DFT results

1. (001)-oriented polar orthorhombic ZrO2 (space group Pca2_1) between short-circuited (110)-oriented molybdenum electrodes, 8 cation planes thick, bcc Mo strained to fit the film, abrupt single-domain model, polarization counted from cubic fluorite, with 1 O removed for each outermost cation at its top interface, polarized toward the top interface, planes counted from the interface that the polarization points away from: r2SCAN+rVV10 (remark: not checked against measurements) mean net Bader charge on the cations of cation layer 7 2.65 e, mean net Bader charge on the cations of cation layer 8 1.88 e
2. a shorted capacitor of polar (Pca21) Hf0.5Zr0.5O2 (001) between N-ended TiN(111) electrodes, 8 cation planes thick, ordered alloy, rock-salt TiN strained to fit the film, abrupt single-domain model, polarization counted from cubic fluorite, with 1 O added for each outermost cation at its top interface, polarized toward the top interface, planes counted from the interface that the polarization points away from: r2SCAN+rVV10 (remark: not checked against measurements; an electrode reconstructed) mean net Bader charge on the cations of cation layer 7 2.66 e, mean net Bader charge on the cations of cation layer 8 2.64 e
3. short-circuited MIM structure (insulator: wurtzite AlN(0001), electrodes: RhAl(110)), 8 cation planes thick, CsCl-type RhAl strained to fit the film, abrupt single-domain model, polarized from bottom to top, with one N moved from the film's outermost layer into the electrode at the bottom interface, one per 83 Å², neutral cell, planes counted from the interface that the polarization points away from: r2SCAN+rVV10 (remark: not checked against measurements; the electrode is strained by up to 6.4%; an electrode reconstructed) mean net Bader charge on the cations of cation layer 7 2.40 e, mean net Bader charge on the cations of cation layer 8 2.22 e
4. short-circuited IrO2(100)/Hf0.5Zr0.5O2(001)/IrO2(100) capacitor with a polar Pca2_1 film and O-terminated electrodes, 8 cation planes thick, ordered alloy, rutile IrO2 strained to fit the film, abrupt single-domain model, polarization counted from cubic fluorite, with 1 O added for each outermost cation at its top interface, polarized away from the top interface, planes counted from the interface that the polarization points away from: r2SCAN+rVV10 (remark: not checked against measurements; the film became distorted at an interface) mean net Bader charge on the cations of cation layer 7 2.66 e, mean net Bader charge on the cations of cation layer 8 2.63 e